DFT results

Q: What does HSE06 on r2SCAN geometries give for an O atom (bonded to 1 In and 2 Ga; 3.27 Å from the defect) at an O vacancy with one H 3.2 Å away (charge -1; as H on metal; the missing O was bonded to 3 Ga; the metals nearest to the vacant site are Ga at 1.6 Å, In at 1.8 Å, Ga at 2.1 Å, Ga at 3.1 Å and Ga at 3.4 Å) in amorphous oxide of In and Ga in the atomic ratio 1:5 (remark: such values missed their lab check; a learned potential made the glass; metals trap two of the electrons, and in HSE06 such forms are almost never as stable as charge +1)?
A: The C_Q(¹⁷O) is 5.15 MHz.

Task: estimate the r2SCAN result for an O atom (bonded to 4 Zn; 2.74 Å from the defect) at an O vacancy with one H 2.9 Å away (charge -1; as H on metal; the missing O was bonded to 4 Zn; the metals nearest to the vacant site are Zn at 1.1 Å, Zn at 1.6 Å, Zn at 2.2 Å, Zn at 3.2 Å and Zn at 3.3 Å) in amorphous indium gallium zinc oxide with an atomic ratio of In:Ga:Zn = 1:1:4 (remark: such values missed their lab check; a learned potential made the glass; metals trap two of the electrons, and in HSE06 such forms are almost never as stable as charge +1; includes a lasting rearrangement of the glass).
Answer: C_Q(¹⁷O) 3.31 MHz and η (EFG) 0.53